Computed values

formula	case	functional	remark	result
the reaction Mo((CH3)3CN)2(N(CH3)2)2* → Mo((CH3)3CN)(N(CH3)2)2* + (CH3)3CN* on Mo(110) precovered with 14.3 Zn per nm²	1.75 nm² cell	RPBE//rev-vdW-DF2	-	apparent activation barrier, referenced to the gas-phase reactant 4.14 eV
the reaction HCOOH* → HCO* + OH* on Ru(0001) precovered with 5.9 O per nm²	1.02 nm² cell	RPBE//rev-vdW-DF2	the barrier may be too high, as the path starts above the reactants' lowest state; any barrier to entering the layer is left out	apparent activation barrier, referenced to the gas-phase reactant 0.90 eV
CH3OH* → CH3* + OH* on Ir(211) precovered with 12.8 F atoms/nm²	cell cross-section 1.09 nm^2	rev-vdW-DF2	this method missed its lab check on clean surfaces' barriers; the barrier may be far too high, as the path may not begin at the reactant's lowest pose; any barrier to entering the layer is left out	apparent activation barrier, referenced to the gas-phase reactant 0.21 eV
reaction Rh(CH2CHCHCH2)(Cp)* → Rh(cyclo[CCHCHCHCH])(CH2CHCHCH2)* + H* on Rh(111) precovered with 12.7 H per nm²	cell cross-section 1.57 nm^2	r²SCAN+rVV10//rev-vdW-DF2	the same calculation in rev-vdW-DF2 missed its lab check on clean surfaces' barriers; the barrier may be too high, as the path starts above the reactants' lowest state; the slab's lower magnetic state isn't used	apparent activation barrier, referenced to the gas-phase reactant -0.73 eV; ETS(covered) − ETS(clean), both relative to the gas phase 2.02 eV